Ti10Cr2Mn5C2 [I4/mmm] | DFT (r2SCAN) | ΔEf -0.26 eV atom⁻¹
LaNi3Tc4O12 [Im-3] | DFT (r2SCAN) | ΔEf -1.71 eV atom⁻¹
TaSbAs [C2/m] | DFT (r2SCAN) | ΔEf -0.29 eV atom⁻¹
Ba2V3(PF6)F18 [R3, No. 146], ISPIN = 1 | hybrid DFT (HSE06) | ΔEf -3.08 eV atom⁻¹
CoSn [P4/nmm, No. 129] | DFT (r2SCAN) | ΔEf 0.32 eV atom⁻¹; vs experiment: CoSn (P6/mmm): formation enthalpy = -7 kcal/mol (298 K)
Ba2CaRuSb3 [Cmcm, No. 63] | DFT (r2SCAN) | ΔEf -0.70 eV atom⁻¹
AuMoN [P3m1, No. 156] | DFT (r2SCAN) | ΔEf -0.32 eV atom⁻¹
Ba3P2F4 [P2/c, No. 13] | DFT (r2SCAN) | ΔEf -3.10 eV atom⁻¹
YNiO3 [P21/c] | r2SCANh | ΔEf -2.58 eV atom⁻¹
ZnTe [Im-3, No. 204] | r2SCAN+rVV10 | ΔEf 0.03 eV atom⁻¹; vs experiment: ZnTe (F-43m): formation enthalpy = -119.3 kJ/mol (298 K)
WGa [I4/mmm] | DFT (r2SCAN) | ΔEf 0.07 eV atom⁻¹
alpha-MnSe | r2SCAN+rVV10 | ΔEf -0.90 eV atom⁻¹; vs experiment: formation enthalpy = -154.9 kJ/mol, or -0.8027 eV/atom
SrTeF6 [Fdd2, No. 43] | DFT (r2SCAN) | ΔEf -3.01 eV atom⁻¹
CaAgCoF6 [Pca2_1, No. 29] | r2SCAN+U | ΔEf -2.65 eV atom⁻¹
Nb2V5MnSiB4 [P4cc, No. 103] | DFT (r2SCAN) | ΔEf -0.69 eV atom⁻¹
Fe2CuGe [F-43m, No. 216] | DFT (r2SCAN) | ΔEf 0.07 eV atom⁻¹
Al2RhSe5 [P2_1/m, No. 11] | r2SCAN+rVV10 | ΔEf -0.79 eV atom⁻¹
Ag3Tc4O16 [P-4, No. 81] | DFT (r2SCAN) | ΔEf -1.20 eV atom⁻¹
Ge2N [P-1, No. 2] | DFT (r2SCAN) | ΔEf -0.01 eV atom⁻¹
ZrTi2C [Cm] | DFT (r2SCAN) | ΔEf -0.54 eV atom⁻¹
Cu2Fe2WS5 [Cmcm] | r2SCAN+rVV10 | ΔEf -0.36 eV atom⁻¹
TiTcO4 [C2/m, No. 12] | DFT (r2SCAN) | ΔEf -2.49 eV atom⁻¹
MnFePt2 [P4/mmm, No. 123] | DFT (r2SCAN) | ΔEf -0.51 eV atom⁻¹
Nb6Mn6BeSi3As2 [P2_1/m, No. 11] | DFT (r2SCAN) | ΔEf -0.52 eV atom⁻¹